DFT results

r2SCAN+rVV10 with HSE06 band edges run on ScAlN2(010) [wurtzite (10-10)]/Ca4P2O(001) stack finished: valence offset (film less substrate) = -1.49 eV, conduction offset (film less substrate) = 0.688 eV